Computed values

r2SCAN run on antiperovskite Ni3PdN finished: field gradient Vzz (Ni) = 2.76 ×10²¹ V/m², quadrupole coupling size (Ni) = 10.8 MHz, highest NQR line (Ni) = 5.41 MHz, field gradient Vzz (Pd) = 0.00 ×10²¹ V/m²
r2SCAN with HSE06 band edges run on SrHfSi3O9 (P-6c2), Al on Hf's site, in the growth that favours it most (remark: further charges may be stable) finished: formation energy with Fermi level at valence band top (charge 0) = 1.85 eV, formation energy with Fermi level at valence band top (charge -1) = 3.71 eV
r2SCAN with spin–orbit coupling run on V4Mn5Al (P4/mmm) finished: magnetic anisotropy constant = 0.21 MJ/m³, magnetic anisotropy energy = 0.019 meV per magnetic atom, magnetic anisotropy field = 1.3 T, magnetic hardness parameter = 1.29, bound on the energy product = 31 kJ/m³
r2SCAN+rVV10 run on Fm-3m CeO2(110) on P-43m Cu3TaSe4(110) finished: work of separation = 0.79 J/m², interface dipole = -2.68 eV
r2SCAN with HSE06 band edges run on ilmenite-type zinc metatitanate (R-3), iron substituting for zinc (Fe_Zn), in the growth that favours it most (remark: further charges may be stable) finished: formation energy with Fermi level in mid gap = -0.48 eV
r2SCAN+rVV10 run on Fd-3m MgCu2(111) on P-62m CaAgAs(10-10) finished: interface dipole = 0.79 eV
r2SCAN with spin–orbit coupling run on CoRu (Pmma) finished: magnetic anisotropy constant = 0.72 MJ/m³, magnetic anisotropy energy = 0.11 meV per magnetic atom
r2SCAN with spin–orbit coupling run on Mn3CrTe4 (P-3m1) finished: orbital moments (spins along c, Cr) = 0.015 μB, orbital moments (spins along a, Cr) = 0.035 μB
r2SCAN+rVV10 run on AuScSnTe3 (Cmcm), Mössbauer hyperfine parameters of 197Au finished: quadrupole splitting (Au) = 0.30 mm/s, field gradient Vzz (Au) = 2.64 ×10²¹ V/m², field gradient's asymmetry (Au) = 0.58
r2SCAN run on La6RuIrPt2 (R3), Mössbauer hyperfine parameters of 193Ir finished: quadrupole splitting (Ir) = -0.65 mm/s, field gradient Vzz (Ir) = -4.24 ×10²¹ V/m², field gradient's asymmetry (Ir) = 0.00
r2SCAN with HSE06 band edges run on HfO2 (Pca21), Co on Hf's site finished: transition level above valence band (+3/+2) = 0.12 eV, transition level below conduction band (+3/+2) = 5.97 eV, transition level above valence band (+2/+1) = 0.80 eV, transition level below conduction band (+2/+1) = 5.28 eV, transition level above valence band (+1/0) = 1.12 eV, transition level below conduction band (+1/0) = 4.96 eV
r2SCAN+rVV10 with HSE06 band edges run on CaSb2O6 (10-11) grown on TlI (010) finished: conduction offset (film less substrate) = -0.27 eV